{"compound": "amorphous InGaZnO4 of low density (5.53 g/cm³)", "system": "O atom (bonded to 2 In, 1 Ga and 1 Zn; 3.54 Å from the defect) at an O vacancy holding one H (charge +1; as H on metal; the missing O was bonded to 2 In and 1 Zn; nearest metals In at 1.9 Å, In at 2.0 Å, In at 3.2 Å, Zn at 3.4 Å and In at 3.4 Å)", "method": "r²SCAN", "remark": "not checked against measurements; a learned potential made the glass; includes a lasting rearrangement of the glass; without the cell's charged background, about 0.2 eV higher per unit of positive charge; with the core hole its sign may differ", "initial-state O 1s core-level binding energy shift relative to the O average in the defect-free film [eV]": 0.38, "initial-state oxygen 1s core-electron binding energy minus that of the same atom without the defect [eV]": -0.32}